trigonal LuAgTe2 (P-3m1, no. 164); r²SCAN; formation energy -1.00 eV/atom
tetragonal Ti4TaCo5 (P4/mmm, no. 123); PET-OMat-S (machine-learned potential); elastic constant C44 66.23 GPa; Poisson's ratio (Hill average) 0.349; longitudinal speed of sound in a polycrystal 5.273 km/s; transverse speed of sound in a polycrystal 2.541 km/s; elastic Debye temperature 358.1 K
Ta4WMo5 (P4/mmm); GGA-PBEsol; bulk modulus 258 GPa
hexagonal RbScSe2O6 (P6_3mc, no. 186), neutral O vacancy (3-fold site), 40-atom cell; HSE; largest shift of a host atom 0.290 Å